interstitial H near the interfaces of the HfO2/SiO2 stack on Si(110), 2.7 Å into the amorphous SiO2 from interface 4, the lower (110) face of Si against SiO2, bonded to 1 O at charge +1, bonded to 1 H at charge -1; HISS (remark: one site in one model; shallow levels aren't counted; the defect moves or rebonds away from this site; its depth differs with its charge); charge state of lowest formation energy with EF at the silicon valence band edge: 1 e; stable defect charge at the n-type limit of the Si gap (EF = E_CBM): -1 e
an intermediate of the gas-phase ligand exchange WCl6 + AlI3 → WCl5I + AlClI2, singlet, with both the old and the new bonds, off the path; ωB97M-V//ωB97X-D3(BJ) (remark: not checked against measurements); H − H(separated reactants) at 298 K: 7.4 kJ mol⁻¹
ZrO2 (P4_2/nmc), Bi substitutional on Zr; DFT-HSE06 (remark: this method missed its lab check); highest stable defect charge state: 1 e; lower limit of the stable charge states: -1 e
isolated neutral Ar–Hf diatomic system, lowest-lying electronic state obtained; scalar-relativistic r2SCAN; energy of the HOMO with the atoms 1.3 Å apart: -3.19 eV; energy of the HOMO with the atoms 1.4 Å apart: -2.88 eV; energy of the HOMO with the atoms 1.5 Å apart: -2.74 eV; energy of the HOMO with the atoms 1.6 Å apart: -2.87 eV; energy of the HOMO with the atoms 1.8 Å apart: -2.92 eV; energy of the HOMO with the atoms 2 Å apart: -3.01 eV